Calculated properties

SiH3SiH2 on Co/Si-terminated CoSi(100) with preadsorbed acac (2.6 nm⁻²), 1.56 nm² cell, acac: acetylacetonate / rev-vdW-DF2 / net Bader charge on the adsorbate: 0.10 e / work function change on adsorption: 0.22 eV / highest harmonic wavenumber of the adsorbate: 2146 cm-1
Ir(Me-amd)(CO)2 adsorbed on Ir(111) precovered with 7.4 O per nm², 1.61 nm² cell, Me-amd: N,N'-dimethylacetamidinate / rev-vdW-DF2 / net Bader charge on the adsorbate: 0.02 e / work function change on adsorption: -0.96 eV / highest harmonic wavenumber of the adsorbate: 3041 cm-1
RuCl4* on Zn-precovered Ru(0001), 15.7 Zn nm⁻², 1.02 nm² cell / rev-vdW-DF2 / net Bader charge on the adsorbate: -1.64 e / work function change on adsorption: 0.62 eV / highest harmonic wavenumber of the adsorbate: 276 cm-1
atomic Si adsorbed on Si-terminated NbSi2(10-12) precovered with 9.8 C per nm², 1.53 nm² cell / rev-vdW-DF2 (remark: the surface itself rearranges; the layer rearranges into a lower form than its reference; an adsorbed state may be short-lived; the layer has a lower arrangement that the search missed; the search may have missed a lower arrangement of the layer; may include a further rebuilding of the surface; the layer is metastable) / net Bader charge on the adsorbate: 0.07 e / work function change on adsorption: 0.07 eV / highest harmonic wavenumber of the adsorbate: 292 cm-1
(CH3)3CN-precovered Mo(110) (2.9 (CH3)3CN per nm²) with adsorbed CH3CH(CH3)OH, 1.75 nm² cell / rev-vdW-DF2 / net Bader charge on the adsorbate: -0.06 e / work function change on adsorption: -0.26 eV / highest harmonic wavenumber of the adsorbate: 3351 cm-1
SiH3Cl at the Si-terminated (111) surface of CoSi2 precovered by 3.4 acac per nm², 1.49 nm² cell, acac: acetylacetonate / rev-vdW-DF2 (remark: the layer has a lower arrangement that the search missed) / net Bader charge on the adsorbate: -0.01 e / work function change on adsorption: 0.38 eV / highest harmonic wavenumber of the adsorbate: 2221 cm-1
CH2CH(ads) on Ti5Si3(0001) with Si/Ti termination / rev-vdW-DF2 (remark: the program warned about an electronic state; some starts fell apart, so it may be short-lived) / net Bader charge on the adsorbate: -1.32 e / work function change on adsorption (one adsorbate per 1.44 nm²): -0.27 eV / highest harmonic wavenumber of the adsorbate: 2961 cm-1
RuO4 adsorbed on bare Pt(111), coverage 0.94 per nm², intact / r²SCAN+rVV10 / net Bader charge on the adsorbate: -0.78 e / work function change on adsorption: 0.27 eV
TiF4 adsorbed on Al-terminated γ-TiAl(110) precovered with 8.8 CH3 per nm², 1.37 nm² cell / rev-vdW-DF2 (remark: the surface itself rearranges; the layer rearranges into a higher form than its reference, and a lower one may exist; the layer has a lower arrangement that the search missed; the search may have missed a lower arrangement of the layer; may include a further rebuilding of the surface; the layer is metastable) / net Bader charge on the adsorbate: -2.04 e / work function change on adsorption: -0.29 eV / highest harmonic wavenumber of the adsorbate: 510 cm-1
CHCHNCH adsorbed on Al-terminated NiAl(100) / rev-vdW-DF2 / net Bader charge on the adsorbate: -3.01 e / work function change on adsorption (one adsorbate per 1.0 nm²): -0.44 eV / highest harmonic wavenumber of the adsorbate: 2988 cm-1
atomic H adsorbed on Al/Ir-terminated IrAl(110) precovered with 2.9 N(CH3)2 per nm², 1.02 nm² cell / rev-vdW-DF2 / net Bader charge on the adsorbate: -0.15 e / work function change on adsorption: -0.05 eV / highest harmonic wavenumber of the adsorbate: 1998 cm-1
CH2CH2OH on rhodium(111) with a Me-amd precoverage of 2.5 per nm², 1.57 nm² cell, Me-amd: N,N'-dimethylacetamidinate / rev-vdW-DF2 / net Bader charge on the adsorbate: -0.18 e / work function change on adsorption: -0.06 eV / highest harmonic wavenumber of the adsorbate: 3102 cm-1